First-principles data

Compound  Symmetry  Functional  Absorption of a small sphere in water (400 to 700 nm) [μm²/μm³]  Absorption of a small sphere in water (700 to 1350 nm) [μm²/μm³]
intermetallic Au8In2Al  Immm  r2SCAN  17  3.4